Calculated properties

a free-standing (110) film of 4 cation layers cut from non-polar orthorhombic (Pbcn) HfO2, indexed on a 4.9 × 5.7 × 5.2 Å cell, bare by HSE06 on r2SCAN+rVV10 geometries (remark: this method missed its lab check; the k-mesh can miss a band edge) → ionization energy from the bulk VBM averaged over both surfaces 7.76 eV
Pca2_1 ZrO2 (100) slab in vacuum (2 cation layers), polar axis c, bare by one-shot HSE06 on r2SCAN+rVV10 orbitals and geometries (remark: not checked against measurements; the film left that phase as it relaxed, and what it became depends on the search; the k-mesh can miss a band edge) → ionization energy averaged over both surfaces 8.41 eV, electron affinity referenced to the mean vacuum level of the two surfaces 3.02 eV, theoretical energy gap (counting any surface states) 5.4 eV